At the hybrid DFT (HSE06) level, Cu2MgSiSe2S2 (space group C2) shows a BTE-calculated κ_latt in the direction of easiest heat flow at 300 K (DFT-HSE06) of 4.48 W/(m·K). According to HSE06+D3, ThTe3 (space group P21/m) (temperature: 300) has a BTE-calculated κ_latt in the direction of easiest heat flow at 300 K (DFT-HSE06) of 3.18 W/(m·K), a directionally averaged lattice thermal conductivity κ_L of the isotopically pure crystal at 300 K from the HSE06 phonon BTE of 2.42 W/(m·K), a four-phonon scattering fraction for heat-carrying phonons at 300 K (BTE, HSE06) of 12.4 %, a phonon mean free path at 50% cumulative lattice thermal conductivity at 300 K (BTE, HSE06) of 24.8 nm, a κ_L along a at 300 K (HSE06, BTE) of 3.07 W/(m·K) and a lattice thermal conductivity along the b axis at 300 K from the Boltzmann transport equation with HSE06 of 3.18 W/(m·K). At the hybrid DFT (HSE06) level, InAl3P4 (space group P-43m) shows a BTE-calculated κ_latt in the direction of easiest heat flow at 300 K (DFT-HSE06) of 36.30 W/(m·K). At the hybrid DFT (HSE06) level, double perovskite Ba2NiMoO6 (space group Fm-3m) (temperature: 300) (remark: without scattering by spins) shows a BTE-calculated κ_latt in the direction of easiest heat flow at 300 K (DFT-HSE06) of 5.81 W/(m·K), a directionally averaged lattice thermal conductivity κ_L of the isotopically pure crystal at 300 K from the HSE06 phonon BTE of 5.88 W/(m·K), a κ_L along a at 300 K (HSE06, BTE) of 5.81 W/(m·K), a lattice thermal conductivity along the b axis at 300 K from the Boltzmann transport equation with HSE06 of 5.81 W/(m·K) and a κ_L,c (300 K, BTE, HSE06) of 5.81 W/(m·K). According to hybrid DFT (HSE06), Zn5Te4S (space group Imm2) (temperature: 300) has a BTE-calculated κ_latt in the direction of easiest heat flow at 300 K (DFT-HSE06) of 8.58 W/(m·K), a directionally averaged lattice thermal conductivity κ_L of the isotopically pure crystal at 300 K from the HSE06 phonon BTE of 8.07 W/(m·K), a four-phonon scattering fraction for heat-carrying phonons at 300 K (BTE, HSE06) of 14.2 %, a phonon mean free path at 50% cumulative lattice thermal conductivity at 300 K (BTE, HSE06) of 167.3 nm, a κ_L along a at 300 K (HSE06, BTE) of 8.58 W/(m·K) and a lattice thermal conductivity along the b axis at 300 K from the Boltzmann transport equation with HSE06 of 7.08 W/(m·K). At the HSE06+D3 level, Sb2OSe2 (space group C2/m) (temperature: 300) shows a BTE-calculated κ_latt in the direction of easiest heat flow at 300 K (DFT-HSE06) of 4.64 W/(m·K), a directionally averaged lattice thermal conductivity κ_L of the isotopically pure crystal at 300 K from the HSE06 phonon BTE of 2.31 W/(m·K), a four-phonon scattering fraction for heat-carrying phonons at 300 K (BTE, HSE06) of 12.4 %, a phonon mean free path at 50% cumulative lattice thermal conductivity at 300 K (BTE, HSE06) of 13.7 nm, a κ_L along a at 300 K (HSE06, BTE) of 1.09 W/(m·K) and a lattice thermal conductivity along the b axis at 300 K from the Boltzmann transport equation with HSE06 of 4.64 W/(m·K). At the hybrid DFT (HSE06) level, Zn3BeSe4 (space group I-42m) shows a BTE-calculated κ_latt in the direction of easiest heat flow at 300 K (DFT-HSE06) of 15.21 W/(m·K). According to hybrid DFT (HSE06), KLi2P (space group Pmmn) (temperature: 300) has a BTE-calculated κ_latt in the direction of easiest heat flow at 300 K (DFT-HSE06) of 4.64 W/(m·K), a directionally averaged lattice thermal conductivity κ_L of the isotopically pure crystal at 300 K from the HSE06 phonon BTE of 2.97 W/(m·K), a four-phonon scattering fraction for heat-carrying phonons at 300 K (BTE, HSE06) of 13.0 %, a phonon mean free path at 50% cumulative lattice thermal conductivity at 300 K (BTE, HSE06) of 7.4 nm, a κ_L along a at 300 K (HSE06, BTE) of 4.64 W/(m·K) and a lattice thermal conductivity along the b axis at 300 K from the Boltzmann transport equation with HSE06 of 2.51 W/(m·K). According to hybrid DFT (HSE06), AgGaTe2 (space group I-42d) (temperature: 300) has a BTE-calculated κ_latt in the direction of easiest heat flow at 300 K (DFT-HSE06) of 2.09 W/(m·K), a directionally averaged lattice thermal conductivity κ_L of the isotopically pure crystal at 300 K from the HSE06 phonon BTE of 2.09 W/(m·K), a four-phonon scattering fraction for heat-carrying phonons at 300 K (BTE, HSE06) of 21.5 %, a phonon mean free path at 50% cumulative lattice thermal conductivity at 300 K (BTE, HSE06) of 103.1 nm, a κ_L along a at 300 K (HSE06, BTE) of 2.09 W/(m·K) and a lattice thermal conductivity along the b axis at 300 K from the Boltzmann transport equation with HSE06 of 2.09 W/(m·K). In the lab, it shows a thermal conductivity of 1 W/(m K) (chalcopyrite, 300 K). At the hybrid DFT (HSE06) level, monoclinic WO3 (space group P21/c) (temperature: 300) shows a BTE-calculated κ_latt in the direction of easiest heat flow at 300 K (DFT-HSE06) of 13.54 W/(m·K), a directionally averaged lattice thermal conductivity κ_L of the isotopically pure crystal at 300 K from the HSE06 phonon BTE of 9.16 W/(m·K), a four-phonon scattering fraction for heat-carrying phonons at 300 K (BTE, HSE06) of 10.1 %, a phonon mean free path at 50% cumulative lattice thermal conductivity at 300 K (BTE, HSE06) of 8.1 nm, a κ_L along a at 300 K (HSE06, BTE) of 13.54 W/(m·K) and a lattice thermal conductivity along the b axis at 300 K from the Boltzmann transport equation with HSE06 of 5.93 W/(m·K). According to hybrid DFT (HSE06), RbInO2 (space group R-3m) (temperature: 300) has a BTE-calculated κ_latt in the direction of easiest heat flow at 300 K (DFT-HSE06) of 8.59 W/(m·K), a directionally averaged lattice thermal conductivity κ_L of the isotopically pure crystal at 300 K from the HSE06 phonon BTE of 7.56 W/(m·K), a four-phonon scattering fraction for heat-carrying phonons at 300 K (BTE, HSE06) of 11.5 %, a phonon mean free path at 50% cumulative lattice thermal conductivity at 300 K (BTE, HSE06) of 17.1 nm, a κ_L along a at 300 K (HSE06, BTE) of 8.59 W/(m·K) and a lattice thermal conductivity along the b axis at 300 K from the Boltzmann transport equation with HSE06 of 8.59 W/(m·K). According to hybrid DFT (HSE06), CdZn4Te5 (space group P3m1) has a BTE-calculated κ_latt in the direction of easiest heat flow at 300 K (DFT-HSE06) of 7.67 W/(m·K). At the hybrid DFT (HSE06) level, CaY2Te4 (space group C2/m) (temperature: 300) shows a BTE-calculated κ_latt in the direction of easiest heat flow at 300 K (DFT-HSE06) of 3.81 W/(m·K), a directionally averaged lattice thermal conductivity κ_L of the isotopically pure crystal at 300 K from the HSE06 phonon BTE of 2.70 W/(m·K), a four-phonon scattering fraction for heat-carrying phonons at 300 K (BTE, HSE06) of 6.9 %, a phonon mean free path at 50% cumulative lattice thermal conductivity at 300 K (BTE, HSE06) of 26.8 nm, a κ_L along a at 300 K (HSE06, BTE) of 1.65 W/(m·K) and a lattice thermal conductivity along the b axis at 300 K from the Boltzmann transport equation with HSE06 of 3.81 W/(m·K). According to hybrid DFT (HSE06), CuMg2InS4 (space group I-42m) has a BTE-calculated κ_latt in the direction of easiest heat flow at 300 K (DFT-HSE06) of 8.10 W/(m·K) and a relative increase in HSE06 κ_ph at T = 300 K with all elements monoisotopic of 0.84 %. According to hybrid DFT (HSE06), Cd2B2O5 (space group P-1) has a BTE-calculated κ_latt in the direction of easiest heat flow at 300 K (DFT-HSE06) of 2.93 W/(m·K). At the hybrid DFT (HSE06) level, cristobalite-type PON (space group I212121) shows a BTE-calculated κ_latt in the direction of easiest heat flow at 300 K (DFT-HSE06) of 52.98 W/(m·K).